Na2Sn2O3 in I213 | r²SCAN | conduction-band density of states effective mass: 1.92 m₀ | smallest principal value of the conduction-band effective mass tensor: 0.46 m₀ | maximum directional electron effective mass: 0.46 m₀ | splitting between the lowest and next conduction bands at the conduction band minimum: 0.96 eV | DOS effective mass m_d* for holes: 0.10 m₀ | lowest hole effective mass in any crystal direction: 0.11 m₀
Li₆CaMg₂O₆ in R3̄ | r²SCAN | conduction-band density of states effective mass: 0.55 m₀ | smallest principal value of the conduction-band effective mass tensor: 0.54 m₀ | maximum directional electron effective mass: 0.57 m₀ | splitting between the lowest and next conduction bands at the conduction band minimum: 2.30 eV | DOS effective mass m_d* for holes: 4.02 m₀ | lowest hole effective mass in any crystal direction: 1.90 m₀
MgInS₂Br in R3̄m | r²SCAN | conduction-band density of states effective mass: 1.40 m₀ | smallest principal value of the conduction-band effective mass tensor: 0.39 m₀ | maximum directional electron effective mass: 3.33 m₀ | splitting between the lowest and next conduction bands at the conduction band minimum: 0.27 eV | r2SCAN DOS effective mass of holes: 6.35 m₀ | lowest hole effective mass in any crystal direction: 2.05 m₀
Ca₃Sb₅AsO₁₈ in P321 | r²SCAN | conduction-band density of states effective mass: 0.38 m₀ | smallest principal value of the conduction-band effective mass tensor: 0.39 m₀ | maximum directional electron effective mass: 0.39 m₀ | splitting between the lowest and next conduction bands at the conduction band minimum: 2.43 eV | DOS effective mass m_d* for holes: 18.17 m₀ | lowest hole effective mass in any crystal direction: 5.28 m₀